DFT-r2SCAN run on Al₁₆Fe₃Y₄ (P4/mmm), (0 0 1) slab (remark: on the YAl side of (001), next to Al and Y) finished: barrier to splitting gaseous N2 in r2SCAN = 0.12 eV